Simulation summary

Formula & Method & Remark & Dissociation energy at 0 K [eV] \\
\hline
the gas-phase dissociation AlClBr2⁻ → AlBr2⁻ + Cl & ωB97M-V//ωB97X-D3(BJ) & not checked against measurements & 3.74 \\